Computed values

the reaction Rh(acac)(cod)* → Rh(acac)* + cod* on Rh(111) precovered with 5.1 O per nm², 1.57 nm² cell, acac: acetylacetonate, cod: 1,5-cyclooctadiene
functional: harmonic transition-state theory on rev-vdW-DF2
remark: this method missed its lab check on clean surfaces' barriers; the barrier may be far too high, as the path may not begin at the reactant's lowest pose; only an estimate, as no saddle converged; may be too fast, as any rise to the separated fragments isn't counted
lg(k_fwd/s⁻¹) at 200 °C: -7.2
lg(k_fwd/s⁻¹) at 300 °C: -3.4
lg(k_fwd/s⁻¹) at 400 °C: -0.8